monoclinic Cl6 Pb2 V1 (C2/m, no. 12) by r2SCAN → electron band mass 1.01 mₑ
tetragonal Br4 Cl2 Cs2 Ti1 (I4/mmm, no. 139) by PBEsol → electron band mass 1.74 mₑ
triclinic S2 Se1 Te3 Zn6 (P1, no. 1) by LDA → electron band mass 0.11 mₑ
FrCsAt2 (P4/mmm) by LDA → electron band mass 0.20 mₑ
pseudocubic Si3P4 (P-43m, no. 215) by PBEsol (remark: doubtful: the gap is so narrow that the bands may be inverted) → electron band mass 0.37 mₑ
orthorhombic Hg1 Li2 Se2 Si1 Te2 (Fmm2, no. 42) by PBEsol (remark: doubtful) → electron band mass 0.18 mₑ
rhombohedral Ba1 Ca1 O6 Ti2 (R3, no. 146) by AM05 (remark: doubtful) → electron band mass 3.84 mₑ
tetragonal Ge1 P2 Sr1 (I-42d, no. 122) by LDA → electron band mass 0.38 mₑ
rhombohedral Hg1 S1 Sb4 Sc4 (R3m, no. 160) by HSE06 → electron band mass 0.42 mₑ
monoclinic Cd2 Hg1 S1 Se3 Zn1 (Cm, no. 8) by TASK → electron band mass 0.14 mₑ
tetragonal Hg1 Na2 Si1 Te4 (I-42m, no. 121) by MS2 → electron band mass 0.16 mₑ
rhombohedral Cs2 N2 S1 (R-3m, no. 166) by WC → electron band mass 0.96 mₑ
Li2BaTiO4 (I-42m) by PBEsol → electron band mass 1.56 mₑ
Na2In2S3Te (C2) by PBEsol → electron band mass 0.24 mₑ
tetragonal La2 Nb1 O8 V1 (I-4m2, no. 119) by PBEsol → electron band mass 1.42 mₑ
orthorhombic Cd2 Mg2 S3 Se1 (Pmm2, no. 25) by r2SCAN → electron band mass 0.29 mₑ